HSE06 predicts that Se incorporated on the Si sublattice in zinc-blende SiGe (an ordered alloy, charge +1, spin 1/2, about Td symmetry, nucleus: Ge with 3 Si at 2.38 to 2.39 Å and 1 Se at 2.60 Å, with the most spin, mean of 4 alike) (remark: the isotropic part lacks core polarization) has a smallest-magnitude principal value of the ⁷³Ge hyperfine tensor of -7.48 MHz, an intermediate-magnitude principal value of the ⁷³Ge hyperfine tensor of -7.48 MHz and a largest-magnitude principal value of the ⁷³Ge hyperfine tensor of -26.4 MHz.

HSE06 predicts that a pair made of Cl incorporated on the O sublattice and Ge incorporated on the Zr sublattice in monoclinic zirconia (charge 0, spin 1/2, on the O site with 3 Zr at a mean 2.09 Å, about C1 symmetry, nucleus: Ge with 4 O at 1.82 to 2.16 Å and 1 Cl at 2.43 Å, part of the defect and with the most spin) (remark: this charge is never the stable one; the isotropic part lacks core polarization) has a smallest-magnitude principal value of the ⁷³Ge hyperfine tensor of -1119 MHz, an intermediate-magnitude principal value of the ⁷³Ge hyperfine tensor of -1119 MHz and a largest-magnitude principal value of the ⁷³Ge hyperfine tensor of -1154 MHz.

HSE06 gives C in an interstitial position in diamond-cubic germanium (Fd-3m) (at the measured lattice, charge +1, spin 1/2, about C2v symmetry, nucleus: Ge with 1 C at 1.95 Å and 3 Ge at 2.43 to 2.55 Å, 1.95 Å from the atom with the most spin, mean of 2 alike) (remark: the isotropic part lacks core polarization) a smallest-magnitude principal value of the ⁷³Ge hyperfine tensor of 9.43 MHz, an intermediate-magnitude principal value of the ⁷³Ge hyperfine tensor of 10.4 MHz and a largest-magnitude principal value of the ⁷³Ge hyperfine tensor of 11.4 MHz.

HSE06 gives a pair made of N incorporated on the O sublattice and N incorporated on the O sublattice in rutile germanium dioxide (P42/mnm) (charge -1, spin 1/2, about C1 symmetry, nucleus: Ge with 5 O at 1.87 to 1.93 Å and 1 N at 1.90 Å, 1.9 Å from the atom with the most spin) (remark: the isotropic part lacks core polarization) a smallest-magnitude principal value of the ⁷³Ge hyperfine tensor of 18.4 MHz, an intermediate-magnitude principal value of the ⁷³Ge hyperfine tensor of 18.5 MHz and a largest-magnitude principal value of the ⁷³Ge hyperfine tensor of 19.9 MHz.

HSE06 gives a pair made of Ge incorporated on the Al sublattice and Hf incorporated on the Al sublattice in wurtzite aluminum nitride (charge +1, spin 1/2, about C1 symmetry, nucleus: Ge with 4 N at 1.91 to 1.94 Å, part of the defect and with the most spin) (remark: this charge is never the stable one; the isotropic part lacks core polarization) a smallest-magnitude principal value of the ⁷³Ge hyperfine tensor of -110 MHz, an intermediate-magnitude principal value of the ⁷³Ge hyperfine tensor of -110 MHz and a largest-magnitude principal value of the ⁷³Ge hyperfine tensor of -137 MHz.